We ran r²SCAN+rVV10 with independent particles and HSE06's gap, where absorption reaches 1 per μm on BiSb3O8 (No. 5) (gap: HSE06, wavelength: 589, thickness: 500) (remark: by direct transitions alone, 0.18 eV above the indirect gap) and found that its E(α = 1 μm⁻¹) is 4.05 eV.